formula	space group	theory	remark	result
triclinic HfK₂Ni₂Se₄	P1̄, no. 2	HSE06	-	sizes of the largest moments within atomic spheres (Ni) 0.94 μB
monoclinic FeNa₄O₆Sb	C2, no. 5	HSE06	-	sizes of the largest moments within atomic spheres (Fe) 4.07 μB; sizes of the largest moments within atomic spheres (O) 0.10 μB
orthorhombic CaO₄Ru	Pbcn, no. 60	HSE06	-	sizes of the largest moments within atomic spheres (Ru) 0.90 μB; sizes of the largest moments within atomic spheres (O) 0.24 μB
monoclinic Cs₃O₈RbRe₂	C2/m, no. 12	HSE06	-	sizes of the largest moments within atomic spheres (Re) 0.30 μB
LuMnF6	I4/mmm	HSE06	-	sizes of the largest moments within atomic spheres (Mn) 3.31 μB
monoclinic Ca₂HfO₆Rh	P2₁/c, no. 14	HSE06	-	sizes of the largest moments within atomic spheres (Rh) 0.58 μB
MoI3	P63/mcm	HSE06	-	sizes of the largest moments within atomic spheres (Mo) 2.31 μB
triclinic Mn₄O₁₅Si₅	P1̄, no. 2	HSE06	-	sizes of the largest moments within atomic spheres (Mn) 4.20 μB
CeCm3(PO4)4	Cm	HSE06	-	sizes of the largest moments within atomic spheres (Cm) 6.51 μB; sizes of the largest moments within atomic spheres (Ce) 0.94 μB
monoclinic B₂BaCuO₅	C2, no. 5	HSE06	-	sizes of the largest moments within atomic spheres (Cu) 0.75 μB
tetragonal F₅Fr₂Hg	P4/mmm, no. 123	HSE06	-	sizes of the largest moments within atomic spheres (Hg) 0.35 μB; sizes of the largest moments within atomic spheres (F) 0.17 μB
monoclinic AcFe₂O₆Y	Cm, no. 8	HSE06	-	sizes of the largest moments within atomic spheres (Fe) 3.96 μB
rhombohedral Li₈LuO₆	R3̄, no. 148	HSE06	-	sizes of the largest moments within atomic spheres (O) 0.15 μB
rhombohedral KNiO₉P₃	R3, no. 146	HSE06	-	sizes of the largest moments within atomic spheres (Ni) 1.76 μB
Zn2Ni3SbO8	R-3m	HSE06	-	sizes of the largest moments within atomic spheres (Ni) 1.53 μB
monoclinic Ag₂BrClF	C2/m, no. 12	HSE06	-	sizes of the largest moments within atomic spheres (Ag) 0.29 μB; sizes of the largest moments within atomic spheres (Br) 0.21 μB; sizes of the largest moments within atomic spheres (Cl) 0.19 μB
cubic NbO₇V₂	Pa3̄, no. 205	HSE06	-	sizes of the largest moments within atomic spheres (V) 0.37 μB
CuZn(SO4)2	P21/c	HSE06	-	sizes of the largest moments within atomic spheres (Cu) 0.79 μB
tetragonal C₁₆H₆O₁₀V₂	I4₁22, no. 98	HSE06	-	sizes of the largest moments within atomic spheres (V) 0.78 μB
MnGa2Br6Cl2	C2/m	HSE06	-	sizes of the largest moments within atomic spheres (Mn) 4.52 μB
monoclinic I₂MoO	C2/m, no. 12	HSE06	-	sizes of the largest moments within atomic spheres (Mo) 1.03 μB; sizes of the largest moments within atomic spheres (O) 0.10 μB
trigonal Ba₃Fe₂O₉Sc	P3̄m1, no. 164	HSE06	-	sizes of the largest moments within atomic spheres (Fe) 3.33 μB; sizes of the largest moments within atomic spheres (O) 0.11 μB
monoclinic MnNa₂O₆Pd₂	C2/m, no. 12	HSE06	-	sizes of the largest moments within atomic spheres (Mn) 4.16 μB
orthorhombic CaF₁₁Sn₂	Ibam, no. 72	HSE06	-	sizes of the largest moments within atomic spheres (F) 0.85 μB
trigonal ErK₃O₉Os₂	P3̄m1, no. 164	HSE06	4f moments left out	sizes of the largest moments within atomic spheres (Os) 0.65 μB
orthorhombic Cu₂F₆Zn	Pnnm, no. 58	HSE06	-	sizes of the largest moments within atomic spheres (Cu) 0.83 μB
monoclinic AgF₅Fe	C2/c, no. 15	HSE06	-	sizes of the largest moments within atomic spheres (Fe) 4.06 μB; sizes of the largest moments within atomic spheres (Ag) 0.61 μB; sizes of the largest moments within atomic spheres (F) 0.14 μB
monoclinic I₃LiMn	C2/m, no. 12	HSE06	-	sizes of the largest moments within atomic spheres (Mn) 4.51 μB
monoclinic Mn₂O₈Sn₃	C2/m, no. 12	HSE06	-	sizes of the largest moments within atomic spheres (Mn) 4.16 μB
tetragonal CrMgO₁₀Si₄	P4/ncc, no. 130	HSE06	-	sizes of the largest moments within atomic spheres (Cr) 3.10 μB
trigonal Cl₉Cs₃Na₂U	P3̄m1, no. 164	HSE06	-	sizes of the largest moments within atomic spheres (U) 1.87 μB
orthorhombic La₄Ni₃O₁₀	Cmce, no. 64	HSE06	-	sizes of the largest moments within atomic spheres (Ni) 1.44 μB